| Compound | Symmetry | System | Method | Volume [Å³ per atom] |
|---|---|---|---|---|
| Ga3Al3P5As | Pmm2 | -1% uniaxial strain along [100] | DFT (PBE) | 21 |
| YGa2InN4 | #10 | - | PET-MAD-S 1.6 (machine-learned potential) | 11 |